[vdW-DF-cx] SnBeS2 (P4mm): formation energy = -0.38 eV per atom